First-principles data

Task: estimate the r²SCAN+rVV10 result for one N2 molecule in amorphous ZrSiO4 (at one cell's lowest site, centred 2.44 Å from the nearest atom of the undisturbed glass, closest contact N to O 2.52 Å, at rest) (remark: a learned potential made the glass; bonds of the glass change).
Answer: maximum guest harmonic frequency in the frozen-host approximation 2470 1/cm, 2nd highest harmonic frequency of the guest (host atoms fixed) 310 1/cm, ω_harm of the guest (3rd highest mode, fixed host) 260 1/cm, harmonic wavenumber ν̃ of the 4th highest guest mode in a rigid glass matrix 160 1/cm, harmonic wavenumber ν̃ of the 5th highest guest mode in a rigid glass matrix 110 1/cm and harmonic wavenumber ν̃ of the 6th highest guest mode in a rigid glass matrix 100 1/cm

Task: estimate the r²SCAN+rVV10 result for one N2 molecule in amorphous-phase Sc2O3 (at one cell's lowest site, centred 1.29 Å from the nearest atom of the undisturbed glass, closest contact N to Sc 2.36 Å, at rest) (remark: a learned potential made the glass; bonds of the glass change; for the intact gas, which may also react with the glass).
Answer: maximum guest harmonic frequency in the frozen-host approximation 2400 1/cm, 2nd highest harmonic frequency of the guest (host atoms fixed) 380 1/cm, ω_harm of the guest (3rd highest mode, fixed host) 320 1/cm, harmonic wavenumber ν̃ of the 4th highest guest mode in a rigid glass matrix 280 1/cm, harmonic wavenumber ν̃ of the 5th highest guest mode in a rigid glass matrix 220 1/cm and harmonic wavenumber ν̃ of the 6th highest guest mode in a rigid glass matrix 190 1/cm

Q: What does r²SCAN+rVV10 give for one H2O molecule in borosilicate glass (BSG) with 4 B atoms per 15 Si atoms (Si30B8O72 cell) (at one cell's bottleneck, in a ring of 8 Si, 2 B and 10 O atoms, centred 2.21 Å from the nearest atom of the undisturbed glass, closest contact H to O 1.86 Å, at the transition state) (remark: the glass is a bond-switching model; a lower path may be missing)?
A: The maximum guest harmonic frequency in the frozen-host approximation is 3870 1/cm, the 2nd highest harmonic frequency of the guest (host atoms fixed) is 3760 1/cm, the ω_harm of the guest (3rd highest mode, fixed host) is 1590 1/cm, the harmonic wavenumber ν̃ of the 4th highest guest mode in a rigid glass matrix is 500 1/cm, the harmonic wavenumber ν̃ of the 5th highest guest mode in a rigid glass matrix is 400 1/cm and the harmonic wavenumber ν̃ of the 6th highest guest mode in a rigid glass matrix is 310 1/cm.

Task: estimate the r²SCAN+rVV10 result for one H2O molecule in amorphous-phase As2Se3 (at one cell's bottleneck, centred 1.99 Å from the nearest atom of the undisturbed glass, closest contact H to Se 2.32 Å, at the transition state) (remark: a learned potential made the glass; one of the path's saddles is unconfirmed, so the barrier may be too low; a lower path may be missing).
Answer: maximum guest harmonic frequency in the frozen-host approximation 3670 1/cm, 2nd highest harmonic frequency of the guest (host atoms fixed) 3570 1/cm, ω_harm of the guest (3rd highest mode, fixed host) 1590 1/cm, harmonic wavenumber ν̃ of the 4th highest guest mode in a rigid glass matrix 430 1/cm, harmonic wavenumber ν̃ of the 5th highest guest mode in a rigid glass matrix 370 1/cm and harmonic wavenumber ν̃ of the 6th highest guest mode in a rigid glass matrix 300 1/cm

Task: estimate the r²SCAN+rVV10 result for one H2O molecule in amorphous SiCN:H dielectric whose H atomic fraction is 21% (represented by Si46N32C26H28) (at one cell's bottleneck, in a ring of 10 Si, 6 C and 4 N atoms, centred 1.71 Å from the nearest atom of the undisturbed glass, closest contact H to H 1.60 Å, at the transition state) (remark: the glass is a bond-switching model; for the intact gas, which may also react with the glass).
Answer: maximum guest harmonic frequency in the frozen-host approximation 3700 1/cm, 2nd highest harmonic frequency of the guest (host atoms fixed) 3370 1/cm, ω_harm of the guest (3rd highest mode, fixed host) 1620 1/cm, harmonic wavenumber ν̃ of the 4th highest guest mode in a rigid glass matrix 700 1/cm, harmonic wavenumber ν̃ of the 5th highest guest mode in a rigid glass matrix 510 1/cm and harmonic wavenumber ν̃ of the 6th highest guest mode in a rigid glass matrix 360 1/cm

Task: estimate the r²SCAN+rVV10 result for one H2O molecule in amorphous MgAl2O4 (at one cell's lowest site, centred 2.02 Å from the nearest atom of the undisturbed glass, closest contact H to O 1.50 Å, at rest) (remark: a learned potential made the glass; bonds of the glass change; for the intact gas, which may also react with the glass).
Answer: maximum guest harmonic frequency in the frozen-host approximation 3620 1/cm, 2nd highest harmonic frequency of the guest (host atoms fixed) 2580 1/cm, ω_harm of the guest (3rd highest mode, fixed host) 1520 1/cm, harmonic wavenumber ν̃ of the 4th highest guest mode in a rigid glass matrix 1120 1/cm, harmonic wavenumber ν̃ of the 5th highest guest mode in a rigid glass matrix 780 1/cm and harmonic wavenumber ν̃ of the 6th highest guest mode in a rigid glass matrix 670 1/cm

Task: estimate the r²SCAN+rVV10 result for one H2 molecule in amorphous-phase ZnSnO3 (at one cell's lowest site, centred 2.32 Å from the nearest atom of the undisturbed glass, closest contact H to O 2.23 Å, at rest) (remark: a learned potential made the glass; for the intact gas, which may also react with the glass).
Answer: maximum guest harmonic frequency in the frozen-host approximation 4270 1/cm, 2nd highest harmonic frequency of the guest (host atoms fixed) 800 1/cm, ω_harm of the guest (3rd highest mode, fixed host) 640 1/cm, harmonic wavenumber ν̃ of the 4th highest guest mode in a rigid glass matrix 530 1/cm, harmonic wavenumber ν̃ of the 5th highest guest mode in a rigid glass matrix 340 1/cm and harmonic wavenumber ν̃ of the 6th highest guest mode in a rigid glass matrix 170 1/cm

Q: What does r²SCAN+rVV10 give for one N2 molecule in amorphous-phase Hf2Si2O5N2 (at one cell's bottleneck, in a ring of 1 Hf, 5 Si, 4 N and 2 O atoms, centred 2.15 Å from the nearest atom of the undisturbed glass, closest contact N to O 2.32 Å, at the transition state) (remark: a learned potential made the glass; for the intact gas, which may also react with the glass)?
A: The maximum guest harmonic frequency in the frozen-host approximation is 2460 1/cm, the 2nd highest harmonic frequency of the guest (host atoms fixed) is 350 1/cm, the ω_harm of the guest (3rd highest mode, fixed host) is 330 1/cm, the harmonic wavenumber ν̃ of the 4th highest guest mode in a rigid glass matrix is 290 1/cm and the harmonic wavenumber ν̃ of the 5th highest guest mode in a rigid glass matrix is 240 1/cm.